compound, case, theory, remark, initial-state O 1s binding-energy shift (relative to its element's mean in the defect-free film) [eV], initial-state O 1s binding-energy shift (relative to the same atom without the defect) [eV]
amorphous InGaZnO4 generated with a cooling rate of 3 K/ps, "O atom (bonded to 2 In and 2 Zn; 3.36 Å from the defect) at an O vacancy holding two H (charge +2; as one H on metal and a hydroxyl; the missing O was bonded to 2 In, 1 Ga and 1 Zn; nearest metals Ga at 1.9 Å, Zn at 2.1 Å, In at 2.3 Å, In at 2.5 Å and Zn at 3.3 Å)", r2SCAN, "not checked against measurements; a learned potential made the glass; without the cell's charged background, about 0.2 eV higher per unit of positive charge; with the core hole its sign may differ", 0.10, 0.15